With r2SCAN meta-GGA, we obtain for Mg<sub>2</sub>AlSbO<sub>6</sub> [#148] a calculated bandgap energy of 4.2 eV. Calculations on Sc<sub>3</sub>BO<sub>6</sub> [#62] with HSE06 hybrid DFT yield a net spin moment of 0.0 μB per atom. With DFT (PBEsol), we obtain for BaZnO2 [P3121] a calculated bandgap energy of 2.4 eV. With HSE06 with spin-orbit coupling, we obtain for BiInSe3 [R3m] a ΔE<sub>g</sub> (smallest vertical gap minus band gap, HSE06 with SOC) of 0.06 eV and a HSE06 band gap reduction due to spin-orbit coupling of 0.57 eV. With r2SCAN meta-GGA, we obtain for the (0001) surface of Zr2Ta2PbSnC3 [P3m1] a specific surface energy of 0.3 J m⁻². Calculations on Pt<sub>4</sub>In<sub>3</sub>Ge<sub>4</sub> [#166] with DFT-LDA yield a formation energy of -0.4 eV/atom. Calculations on IrCu [P63/mmc] with r2SCAN meta-GGA yield a theoretical density of 16.19 g/cm3, an energy relative to the most stable decomposition products of 67 meV per atom, an atomization energy per atom of 5.43 eV/atom and a density of states at the Fermi energy of 0.78 per eV per atom. With r2SCAN meta-GGA, we obtain for ZnIn<sub>2</sub>SiAs<sub>4</sub> [#82] a theoretical density of 5.23 g/cm3 and an atomization energy per atom of 3.12 eV/atom. Calculations on Zr<sub>3</sub>P [#86] with r2SCAN meta-GGA yield a K<sub>0</sub> of 129 GPa. Calculations on wurtzite-derived zinc antimony nitride with r2SCAN meta-GGA yield an elastic shear modulus of 70 GPa and a Young's modulus E of 181 GPa. Calculations on BaZnAsF [P4/nmm] with r²SCAN+rVV10 yield a formation energy of -2.1 eV/atom. With r²SCAN+U, we obtain for Y2Co2O7 [Fd-3m] an elastic shear modulus of 102 GPa and a Young's modulus E of 262 GPa.